Computed values

compound; space group; functional; static dielectric constant
MgCdZn2Se4; I-42m; r2SCAN and r2SCAN+rVV10; 8.8
La2Ni2O5; C2/c; PBEsol+U; 21.5